Calculated properties

According to r²SCAN, vacancy-compensated Ca-doped Hf0.5Zr0.5O2 (monoclinic, P21/c) with 6.25% Ca on cation sites and 3.12% vacancies on O sites (lattice-matched to the polar phase's (111) plane under 0% biaxial strain, own minimum-energy orientation, cation disorder from a single Hf15Zr15Ca2O62 SQS) (remark: not checked against measurements; the monoclinic phase is strongly distorted) has an energy relative to the polar orthorhombic Pca2_1 film of 37.8 meV per formula unit.
According to GGA-PBEsol, ZrO2, tetragonal, S.G. P42/nmc (on a (101) polar-phase template at +3% epitaxial strain, each phase in its own minimum-energy orientation) (remark: the same calculation in r2SCAN+rVV10 missed its lab check; the tetragonal cell is distorted, and is tetragonal only on average) has an energy relative to the polar orthorhombic Pca2_1 film of -2.7 meV per formula unit.
According to HSE06 on r2SCAN+rVV10 geometries, monoclinic (P21/c) Hf0.5Zr0.5O2 with Y on 12.5% of the cation sites and compensating vacancies on 3.12% of the O sites (clamped to the polar phase's (001) plane at -2% biaxial strain, in its own lowest orientation, one quasi-random Hf14Zr14Y4O62 cell) (remark: not checked against measurements) has an energy relative to the polar orthorhombic Pca2_1 film of -19.9 meV per formula unit.
According to GGA-PBEsol, vacancy-compensated Y-doped HfO2 (monoclinic, P21/c) with 6.25% Y on cation sites and 1.56% vacancies on O sites (lattice-matched to the polar phase's (111) plane under +2% biaxial strain, own minimum-energy orientation, cation disorder from a single Hf30Y2O63 SQS) (remark: not checked against measurements) has an energy relative to the polar orthorhombic Pca2_1 film of -14.0 meV per formula unit.
According to HSE06 on r2SCAN+rVV10 geometries, monoclinic (P21/c) ZrO2 with Y on 12.5% of the cation sites and compensating vacancies on 3.12% of the O sites (clamped to the polar phase's (001) plane at -2% biaxial strain, in its own lowest orientation, one quasi-random Zr28Y4O62 cell) (remark: not checked against measurements; a more distorted form of the stress-free polar phase is lower) has an energy relative to the polar orthorhombic Pca2_1 film of -40.0 meV per formula unit.
According to LDA, polar orthorhombic (Pca21) ZrO2 with uncompensated vacancies on 1.56% of the O sites (clamped to the polar phase's (111) plane at 0% biaxial strain, in its own lowest orientation, Zr32O63 cell) (remark: not checked against measurements) has an energy relative to the polar orthorhombic Pca2_1 film of 0.0 meV per formula unit.
According to r²SCAN, antipolar orthorhombic (Pbca) ZrO2 with Sn on 6.25% of the cation sites (clamped to the polar phase's (001) plane at 0% biaxial strain, in its own lowest orientation, one quasi-random Zr30Sn2O64 cell) (remark: not checked against measurements) has an energy relative to the polar orthorhombic Pca2_1 film of -5.2 meV per formula unit.
According to GGA-PBEsol, o-Hf0.5Zr0.5O2 (Pbcn) (lattice-matched to the polar phase's (011) plane under +2% biaxial strain, own minimum-energy orientation, cation disorder from a single Hf16Zr16O64 SQS) (remark: not checked against measurements) has an energy relative to the polar orthorhombic Pca2_1 film of 103.3 meV per formula unit.